Calculated properties

PET-OMAD-S (machine-learned potential) run on Ir (iridium), (111) biaxial strain, ε = -0.8% finished: strain-induced change in total energy = 5.278 meV atom⁻¹, mean biaxial stress (tension positive) = -7.541 GPa
DFT (r2SCAN) run on Ce₂N₂Se (P3̄m1), ε_biax = -3% in the (0001) plane, all other strains zero finished: strain-induced change in total energy = 31.80 meV atom⁻¹, mean biaxial stress (tension positive) = -9.886 GPa